{"formula": "m-ZrO2 (100) slab in vacuum (P21/c, 6 cation layers)", "case": "zero adsorbate coverage", "xc": "PBEsol on r²SCAN+rVV10 geometries", "remark": "not checked against measurements", "surface energy γ (mean of both faces) [J/m2]": 1.60, "relative energy ΔE referenced to monoclinic P21/c bulk [meV per cation]": 460.1, "absolute electrostatic potential energy difference between the vacuum regions on either side of the slab [eV]": 0.00}